DFT results

When BaMg3TiN4 (Cm) is calculated with DFT-HSE06, the calculated least direct gap is 3.63 eV.
We ran DFT-HSE06 on RbInO2 (R-3m) and found that its calculated least direct gap is 3.82 eV, its density is 6.23 g/cm³ and its energy above competing phases is -27 meV/atom.
We ran DFT-HSE06 on Rb2Te3 (Cmc21) and found that its calculated least direct gap is 1.26 eV.
We ran DFT-HSE06 on K2NaN (Fm-3m) and found that its calculated least direct gap is 0.53 eV.
We ran HSEsol on Cs2PbI2Cl2 (I4/mmm) and found that its calculated least direct gap is 2.97 eV and its density is 4.43 g/cm³. In the lab, Cs2PbI2Cl2 (I4/mmm) shows an optical gap of 3.01 eV (diffuse reflectance).
When Ra2GdWO6 (P-6m2) is calculated with r²SCAN+U, the calculated least direct gap is 0.98 eV.
We ran DFT-HSE06 on lithium perchlorate (Pnma) and found that its calculated least direct gap is 8.43 eV, its density is 2.40 g/cm³ and its energy above competing phases is 105 meV/atom. Measurements on it find a density of 2420 kg/m³.
When barium hexafluoroplumbate (R-3m) is calculated with r²SCAN0, the calculated least direct gap is 6.93 eV, the density is 6.10 g/cm³ and the energy above competing phases is 11 meV/atom.